{"formula": "tetragonal CsCd₄Bi₃", "sg": "P4/mmm", "case": "+2.4% [110] uniaxial strain", "xc": "AM05", "calculated band gap [eV]": 0.00}